DFT results

formula & system & theory & remark & approximate partial molar volume of fluorine (per atom) [Å^3] & change in total magnetic moment of the supercell when F is added [μ_B] & max. host atom displacement (Al moves most) [angstrom] \\
\hline
single F atom inserted into amorphous Al60Ti40 & in one cell, at the highest saddle of the easiest endless path, with nearby atoms Al 1.84, Ti 2.12, Al 2.20 Å away & r2SCAN & a learned potential made the glass & 12.1 & -0.23 & 0.74 \\